First-principles data

| Crystal | Symmetry | Theory | Result |
|---|---|---|---|
| BaCa$_{3}$Si$_{10}$O$_{6}$N$_{12}$ | P1 | r2SCAN | ⟨V$_{Bader}$⟩(Ba) 25.2 Å³; ⟨V$_{Bader}$⟩(Ca) 12.3 Å³; ⟨V$_{Bader}$⟩(Si) 3.1 Å³; ⟨V$_{Bader}$⟩(O) 16.0 Å³; ⟨V$_{Bader}$⟩(N) 16.4 Å³ |
| Sc$_{8}$CP$_{3}$Se$_{3}$ | R$\bar{3}$m | r2SCAN | ⟨V$_{Bader}$⟩(Sc) 12.3 Å³; ⟨V$_{Bader}$⟩(C) 19.3 Å³; ⟨V$_{Bader}$⟩(P) 29.8 Å³; ⟨V$_{Bader}$⟩(Se) 30.9 Å³ |
| Na2EuMgSb2 | Pmc21 | r2SCAN+rVV10 | ⟨V$_{Bader}$⟩(Na) 11.1 Å³; ⟨V$_{Bader}$⟩(Eu) 23.0 Å³; ⟨V$_{Bader}$⟩(Mg) 8.1 Å³; ⟨V$_{Bader}$⟩(Sb) 58.6 Å³ |
| Eu3Pt7B2 | R-3m | r2SCAN | ⟨V$_{Bader}$⟩(Eu) 17.7 Å³; ⟨V$_{Bader}$⟩(Pt) 19.8 Å³; ⟨V$_{Bader}$⟩(B) 6.3 Å³ |
| Hf$_{3}$CrB$_{7}$ | Cmcm | r2SCAN | ⟨V$_{Bader}$⟩(Hf) 12.0 Å³; ⟨V$_{Bader}$⟩(Cr) 8.7 Å³; ⟨V$_{Bader}$⟩(B) 9.0 Å³ |
| CsSrCrF$_{6}$ | Imma | r2SCAN+U | ⟨V$_{Bader}$⟩(Cs) 36.3 Å³; ⟨V$_{Bader}$⟩(Sr) 17.0 Å³; ⟨V$_{Bader}$⟩(Cr) 7.5 Å³; ⟨V$_{Bader}$⟩(F) 15.9 Å³ |
| Pa$_{2}$PuS$_{6}$ | C2/m | r2SCAN+rVV10 | ⟨V$_{Bader}$⟩(Pa) 19.8 Å³; ⟨V$_{Bader}$⟩(Pu) 20.9 Å³; ⟨V$_{Bader}$⟩(S) 31.6 Å³ |
| alpha-BaZr(PO$_{4}$)$_{2}$ | - | r2SCAN | ⟨V$_{Bader}$⟩(Ba) 25.7 Å³; ⟨V$_{Bader}$⟩(Zr) 10.0 Å³; ⟨V$_{Bader}$⟩(P) 2.8 Å³; ⟨V$_{Bader}$⟩(O) 16.8 Å³ |
| C$_{8}$H$_{6}$O$_{4}$ | P2$_{1}$/c | r2SCAN+rVV10 | ⟨V$_{Bader}$⟩(C) 8.6 Å³; ⟨V$_{Bader}$⟩(H) 6.0 Å³; ⟨V$_{Bader}$⟩(O) 14.0 Å³ |
| Mg$_{2}$NiRuAs$_{2}$ | Ibam | r2SCAN | ⟨V$_{Bader}$⟩(Mg) 6.2 Å³; ⟨V$_{Bader}$⟩(Ni) 13.5 Å³; ⟨V$_{Bader}$⟩(Ru) 18.8 Å³; ⟨V$_{Bader}$⟩(As) 26.4 Å³ |
| Zn$_{2}$FeV$_{3}$O$_{11}$ | P$\bar{1}$ | r2SCAN+U | ⟨V$_{Bader}$⟩(Zn) 9.9 Å³; ⟨V$_{Bader}$⟩(Fe) 7.6 Å³; ⟨V$_{Bader}$⟩(V) 7.2 Å³; ⟨V$_{Bader}$⟩(O) 14.3 Å³ |
| Sr$_{6}$PN$_{2}$ | R$\bar{3}$ | r2SCAN+rVV10 | ⟨V$_{Bader}$⟩(Sr) 27.2 Å³; ⟨V$_{Bader}$⟩(P) 56.7 Å³; ⟨V$_{Bader}$⟩(N) 24.5 Å³ |
| MgCrV(PO$_{4}$)$_{2}$F$_{2}$ | P$\bar{1}$ | r2SCAN+U | ⟨V$_{Bader}$⟩(Mg) 4.6 Å³; ⟨V$_{Bader}$⟩(Cr) 7.8 Å³; ⟨V$_{Bader}$⟩(V) 8.1 Å³; ⟨V$_{Bader}$⟩(P) 2.8 Å³; ⟨V$_{Bader}$⟩(O) 15.3 Å³; ⟨V$_{Bader}$⟩(F) 13.0 Å³ |
| Ba$_{2}$FeNbO$_{6}$ | P$\bar{3}$m1 | r2SCAN+U | ⟨V$_{Bader}$⟩(Ba) 21.9 Å³; ⟨V$_{Bader}$⟩(Fe) 7.6 Å³; ⟨V$_{Bader}$⟩(Nb) 8.8 Å³; ⟨V$_{Bader}$⟩(O) 13.0 Å³ |
| MgTa$_{4}$Se$_{8}$ | P6$_{3}$/mmc | r2SCAN | ⟨V$_{Bader}$⟩(Mg) 6.0 Å³; ⟨V$_{Bader}$⟩(Ta) 14.4 Å³; ⟨V$_{Bader}$⟩(Se) 27.4 Å³ |
| Li$_{3}$Mg$_{2}$SbS$_{6}$ | C2/m | r2SCAN | ⟨V$_{Bader}$⟩(Li) 3.8 Å³; ⟨V$_{Bader}$⟩(Mg) 5.7 Å³; ⟨V$_{Bader}$⟩(Sb) 14.3 Å³; ⟨V$_{Bader}$⟩(S) 29.8 Å³ |
| PdCuZnAl | P4mm | r2SCAN | ⟨V$_{Bader}$⟩(Pd) 19.5 Å³; ⟨V$_{Bader}$⟩(Cu) 15.1 Å³; ⟨V$_{Bader}$⟩(Zn) 12.2 Å³; ⟨V$_{Bader}$⟩(Al) 6.8 Å³ |
| WFe2Ir | I-4m2 | r2SCAN | ⟨V$_{Bader}$⟩(W) 14.1 Å³; ⟨V$_{Bader}$⟩(Fe) 10.6 Å³; ⟨V$_{Bader}$⟩(Ir) 18.1 Å³ |
| RbHgSbSe$_{3}$ | P2$_{1}$/c | r2SCAN+rVV10 | ⟨V$_{Bader}$⟩(Rb) 28.4 Å³; ⟨V$_{Bader}$⟩(Hg) 25.1 Å³; ⟨V$_{Bader}$⟩(Sb) 24.7 Å³; ⟨V$_{Bader}$⟩(Se) 35.6 Å³ |
| CaYGa | Pnma | r2SCAN | ⟨V$_{Bader}$⟩(Ca) 16.1 Å³; ⟨V$_{Bader}$⟩(Y) 20.6 Å³; ⟨V$_{Bader}$⟩(Ga) 44.3 Å³ |
| LaF3 | P63cm | r2SCAN | ⟨V$_{Bader}$⟩(La) 16.9 Å³; ⟨V$_{Bader}$⟩(F) 12.6 Å³ |
| LiRhGa$_{5}$ | P4/mmm | r2SCAN | ⟨V$_{Bader}$⟩(Li) 3.4 Å³; ⟨V$_{Bader}$⟩(Rh) 20.1 Å³; ⟨V$_{Bader}$⟩(Ga) 17.9 Å³ |
| BeGaAlSe$_{4}$ | I$\bar{4}$ | r2SCAN | ⟨V$_{Bader}$⟩(Be) 2.4 Å³; ⟨V$_{Bader}$⟩(Ga) 14.4 Å³; ⟨V$_{Bader}$⟩(Al) 6.3 Å³; ⟨V$_{Bader}$⟩(Se) 33.6 Å³ |
| wurtzite-stannite Ag$_{2}$HgSnSe$_{4}$ | - | r2SCAN+rVV10 | ⟨V$_{Bader}$⟩(Ag) 23.8 Å³; ⟨V$_{Bader}$⟩(Hg) 26.8 Å³; ⟨V$_{Bader}$⟩(Sn) 21.7 Å³; ⟨V$_{Bader}$⟩(Se) 31.2 Å³ |
| Cs2Au2Tl | C2/c | r2SCAN | ⟨V$_{Bader}$⟩(Cs) 38.1 Å³; ⟨V$_{Bader}$⟩(Au) 35.0 Å³; ⟨V$_{Bader}$⟩(Tl) 36.1 Å³ |
| ThNi$_{2}$Ge$_{2}$ | I4/mmm | r2SCAN | ⟨V$_{Bader}$⟩(Th) 21.6 Å³; ⟨V$_{Bader}$⟩(Ni) 13.6 Å³; ⟨V$_{Bader}$⟩(Ge) 17.4 Å³ |
| Mn2CoAl3 | P4/mmm | r2SCAN | ⟨V$_{Bader}$⟩(Mn) 15.7 Å³; ⟨V$_{Bader}$⟩(Co) 19.2 Å³; ⟨V$_{Bader}$⟩(Al) 9.1 Å³ |
| B$_{2}$O$_{3}$ | P2$_{1}$2$_{1}$2$_{1}$ | r2SCAN | ⟨V$_{Bader}$⟩(B) 1.2 Å³; ⟨V$_{Bader}$⟩(O) 11.2 Å³ |
| VFeNiPt | I$\bar{4}$m2 | r2SCAN | ⟨V$_{Bader}$⟩(V) 9.5 Å³; ⟨V$_{Bader}$⟩(Fe) 11.2 Å³; ⟨V$_{Bader}$⟩(Ni) 11.8 Å³; ⟨V$_{Bader}$⟩(Pt) 18.8 Å³ |
| VMo$_{11}$ | Immm | r2SCAN | ⟨V$_{Bader}$⟩(V) 10.8 Å³; ⟨V$_{Bader}$⟩(Mo) 15.9 Å³ |
| V$_{3}$SiN | Cmcm | r2SCAN | ⟨V$_{Bader}$⟩(V) 9.8 Å³; ⟨V$_{Bader}$⟩(Si) 17.2 Å³; ⟨V$_{Bader}$⟩(N) 9.5 Å³ |
| C7H11NO4 | P21 | r2SCAN+rVV10 | ⟨V$_{Bader}$⟩(C) 6.8 Å³; ⟨V$_{Bader}$⟩(H) 5.0 Å³; ⟨V$_{Bader}$⟩(O) 15.9 Å³; ⟨V$_{Bader}$⟩(N) 10.9 Å³ |